Simulation summary

Q: What does DFT-r2SCAN give for rock-salt strontium sulphide?
A: The total (electronic + ionic) dielectric constant is 10.5.
Experiment gives it a static permittivity of 9.4.

Q: What does r2SCANh give for InBr (space group Cmcm)?
A: The total (electronic + ionic) dielectric constant is 52.6.
In experiments on it, the static permittivity is 34.7.

Q: What does r2SCAN+rVV10 give for orthorhombic Sb2Se3 (space group Pnma)?
A: The total (electronic + ionic) dielectric constant is 72.6.
In experiments on it, the static permittivity is 110 (approximate, at 10 GHz).

Task: estimate the r2SCAN+D4 result for ferroelectric LN (space group R3c, no. 161).
Answer: total (electronic + ionic) dielectric constant 34.5
Experiment gives it a static permittivity of 28 (single crystal, along polar axis).